Computed values

β-Ga2O3, Cl–Zn complex (Cl_{O}–Zn_{Ga}), charge +1, spin 1/2, on the Ga site with 4 O at a mean 1.84 Å and the O site with 3 Ga at a mean 1.91 Å, about C1 symmetry, nucleus: Cl with 1 Zn at 2.31 Å and 2 Ga at 2.35 to 2.37 Å, part of the defect, 3.18 Å from the atom with the most spin by HSE06 → ³⁵Cl nuclear quadrupole coupling constant e²qQ/h 13.5 MHz, quadrupolar asymmetry parameter ηQ 0.39, local spin population from Voronoi analysis 0.004 electrons, integrated p spin density inside the atomic PAW sphere 0.004 electrons
4H-SiC (P6_3mc), Cl–P complex (Cl_{C}–P_{C}), 4H polytype, charge -1, spin 1/2, on the hexagonal site of C and the quasi-cubic site of C, about C1 symmetry, nucleus: Cl with 2 Si at 2.13 to 2.38 Å, part of the defect, 2.38 Å from the atom with the most spin by PBEsol on HSE06 geometries (remark: probably depends on the cell's size) → ³⁵Cl nuclear quadrupole coupling constant e²qQ/h -20.6 MHz, local spin population from Voronoi analysis 0.021 electrons
alpha-Al2O3 (R-3c), Cl–O complex (Cl_{O}–O_{i}), charge 0, spin 1/2, about C1 symmetry, nucleus: Cl with 4 Al at 2.16 to 2.31 Å, part of the defect, 3.12 Å from the atom with the most spin by DD-PBE0 on HSE06 geometries (remark: this charge is never the stable one) → ³⁵Cl nuclear quadrupole coupling constant e²qQ/h 13.2 MHz, local spin population from Voronoi analysis -0.003 electrons
monoclinic ZrO2 (P2_1/c), Cl–H complex (Cl_{O}–H_{i}), charge -1, spin 1/2, on the O site with 3 Zr at a mean 2.09 Å, about C1 symmetry, nucleus: Cl with 1 H at 2.42 Å, 4 Zr at 2.44 to 2.85 Å and 3 O at 2.55 to 2.77 Å, part of the defect, 2.47 Å from the atom with the most spin by DD-PBE0 on HSE06 geometries → ³⁵Cl nuclear quadrupole coupling constant e²qQ/h 11.8 MHz, local spin population from Voronoi analysis 0.021 electrons